{"compound": "copper tetracyanonickelate", "space_group": "Cmcm", "method": "r2SCAN+rVV10", "energy of exfoliation [meV/Å²]": 14.5, "non-dispersion part of the exfoliation energy [meV/Å²]": 5.5}
{"compound": "SnNbO3F", "space_group": "P21/c", "method": "r2SCAN+rVV10", "energy of exfoliation [meV/Å²]": 30.7, "non-dispersion part of the exfoliation energy [meV/Å²]": 14.6}
{"compound": "Co2TeO6", "space_group": "R-3", "method": "r2SCAN+U+rVV10", "energy of exfoliation [meV/Å²]": 22.3}
{"compound": "AlSiS3", "space_group": "C2/m", "method": "optB86b-vdW", "energy of exfoliation [meV/Å²]": 23.0}
{"compound": "ScGaS3", "space_group": "P3c1", "method": "r2SCAN+rVV10", "energy of exfoliation [meV/Å²]": 20.2}
{"compound": "NaLiPbPt2Ir4B7N7Te12", "space_group": "P3", "method": "r2SCAN+rVV10", "energy of exfoliation [meV/Å²]": 24.7}
{"compound": "K2TaNiAs2", "space_group": "P-4m2", "method": "r2SCAN+rVV10", "energy of exfoliation [meV/Å²]": 21.5}
{"compound": "HfTe5", "space_group": "Cmcm", "method": "r2SCAN+D4", "energy of exfoliation [meV/Å²]": 13.3}